Simulation summary

* hydroxylated monoclinic ZrO2 (-111) facet with 4.5 μ-OH groups per nm², Cl atom (bonded to Si, and to Zr of the surface; accepting an H bond from O) of intact adsorbed Si(nPr)Cl3, surface coverage 0.75 nm⁻²: r2SCAN ΔSCF on r2SCAN+rVV10 geometries (remark: not checked against measurements; partly dissociated, with a bond stretched by over 18%; at best metastable, as a reacted form is lower; a bond of the surface opens) Cl 2p3/2 BE shift relative to Cl bonded to Si in gaseous Si(n-Pr)Cl3 -2.52 eV, initial-state part of the Cl 2p3/2 shift (relative to Cl bonded to Si in gaseous Si(nPr)Cl3) -1.01 eV, final-state (screening) part of the Cl 2p3/2 shift (relative to Cl bonded to Si in gaseous Si(nPr)Cl3) -1.51 eV
* SiO2 (amorphous, 4.1 surface OH per nm²), Cl atom (in Cl2Mo; bonded to Mo; Cl-Mo 2.27 Å) of the adsorbed product of the step O-H* + (O)2MoCl3* → (O)3MoCl2* + HCl (earlier: MoCl5 binds at O-H and loses Cl as HCl, then the grafted group loses Cl as HCl to another O-H), surface coverage 0.69 nm⁻²: HSE06 ΔSCF on r2SCAN+rVV10 geometries (remark: not checked against measurements; one small patch, and a learned potential made the glass; the surface is metastable, as it has a lower form; the product may have lower forms) Cl 2p3/2 binding energy shift relative to Cl bonded to H in gas-phase HCl -2.51 eV
* pristine (-111) facet of m-HfO2, Cl atom (in Cl3Si; bonded to Si) of the adsorbed product of the step SiCl3* → SiCl2* + Cl* (earlier: Si2Cl6 dissociates at its bond to SiCl3; SiCl3 = trichlorosilyl), surface coverage 0.76 nm⁻²: r2SCAN ΔSCF on r2SCAN+rVV10 geometries (remark: not checked against measurements; the product may have lower forms) Cl 2p3/2 binding energy shift relative to Cl bonded to Si in gas-phase Si2Cl6 -2.16 eV, Cl 2p3/2 BE shift, initial-state part (reference: Cl bonded to Si in gas-phase Si2Cl6) -0.99 eV, electronic relaxation part of the chlorine 2p3/2 XPS shift, referenced to Cl attached to Si in Si2Cl6 vapour -1.17 eV
* bare GaN(10-10), Cl atom (bonded to N of the surface) of reacted Cl2 (split into Cl (on N) and Cl (on Ga)), coverage 1.01 per nm²: HSE06 ΔSCF on r2SCAN+rVV10 geometries (remark: not checked against measurements; other products may be lower; less sure, as electrons probably drifted into a level that the hole pulls down) Cl 2p3/2 binding energy shift relative to Cl bonded to Cl in gas-phase Cl2 -2.71 eV
* uncovered (0001) face of cobalt, Cl atom (bonded to Hf, and to 3 Co of the surface; one of 2 alike) of intact adsorbed HfCp2Cl2, surface coverage 1.19 nm⁻²: PBEsol ΔSCF on r2SCAN+rVV10 geometries (remark: not checked against measurements) core-level Cl 2p3/2 binding-energy shift (relative to Cl bonded to Hf in gaseous HfCp2Cl2, after adding the adsorbate-free surface's work function) 0.27 eV
* F/Si(111) (1 ML, one F on each top Si), Cl atom (in BCl2; bonded to B; one of 2 alike) of reacted BCl3 (split into BCl2F (with F from the slab, with no bond to the surface) and Cl (on Si)), surface coverage 0.87 nm⁻²: HSE06 ΔSCF on r2SCAN+rVV10 geometries (remark: not checked against measurements; an idealized termination; other products may be lower) Cl 2p3/2 binding energy shift relative to Cl bonded to B in gas-phase BCl3 -0.77 eV
* Al2O3 (amorphous, 7.2 surface OH per nm²), Cl atom (bonded to Ta) of intact adsorbed TaCl5, surface coverage 0.90 nm⁻²: HSE06 ΔSCF on r2SCAN+rVV10 geometries (remark: not checked against measurements; one small patch, and a learned potential made the glass; the surface is metastable, as it has a lower form; a bond of the surface opens) Cl 2p3/2 CLS relative to gas-phase TaCl5 (Cl bonded to Ta, averaged over 5 atoms) -3.25 eV
* bare Ge(100), with buckled dimers (p(2×2)), Cl atom (bonded to Ge of the surface) of reacted PCl3 (split into Cl2P (on Ge) and Cl (on Ge)), coverage 0.78 per nm²: PBEsol ΔSCF on r2SCAN+rVV10 geometries (remark: not checked against measurements; other products may be lower) Cl 2p3/2 binding energy shift relative to Cl bonded to P in gas-phase PCl3 -3.30 eV
* AlN(10-10) with one OH adsorbed at each top-layer Al site and one H at each top-layer N site, Cl atom (bonded to Al; accepting an H bond from O) of intact adsorbed AlMe2Cl, surface coverage 1.08 nm⁻²: PBEsol ΔSCF on r2SCAN+rVV10 geometries (remark: not checked against measurements; the surface is metastable, as it has a lower form) Cl 2p3/2 core-electron binding-energy shift relative to molecular dimethylaluminium chloride in the gas phase, Cl bound to Al -1.94 eV
* uncovered (0001) face of ruthenium, Cl atom (bonded to 3 Ru of the surface; one of 2 alike) of reacted WCl6 (split into Cl4W (on Ru) and 2 × Cl (on Ru)), surface coverage 0.99 nm⁻²: RPBE ΔSCF on r2SCAN+rVV10 geometries (remark: not checked against measurements; other products may be lower) ΔBE(Cl 2p3/2) vs. Cl bonded to W in WCl6(g) (adsorbate-free surface work function Φ added) -1.84 eV
* uncovered (110) face of tantalum, Cl atom (in Cl3W; bonded to W, and to 3 Ta of the surface; one of 3 alike) of the adsorbed product of the step WCl4* → WCl3* + Cl* (earlier: WCl5 dissociates at its bond to Cl), surface coverage 0.81 nm⁻²: PBEsol ΔSCF on r2SCAN+rVV10 geometries (remark: not checked against measurements; the product may have lower forms) ΔBE(Cl 2p3/2) vs. Cl bonded to H in HCl(g) (adsorbate-free surface work function Φ added) -2.37 eV
* hydroxylated rutile SnO2(110), with 4.7 terminal OH and 4.7 bridging OH per nm², Cl atom (in Cl5Si2; bonded to Si; one of 5 alike) of the adsorbed product of the step O-H* + Si2Cl6 → O-Si(SiCl3)Cl2* + HCl (SiCl3 = trichlorosilyl), coverage 0.78 per nm²: HSE06 ΔSCF on r2SCAN+rVV10 geometries (remark: not checked against measurements; the product may have lower forms) Cl 2p3/2 binding energy shift relative to Cl bonded to Si in gas-phase Si2Cl6 -1.19 eV